First-principles data

formula  space group  method  remark  E_f [eV atom⁻¹]
AlGa5P6  C222  DFT (LDA)  doubtful: it includes the strain energy of another functional's geometry  -0.43
Li2SiSe2S  Cc  SevenNet-l3i5 (machine-learned potential)  -  -0.93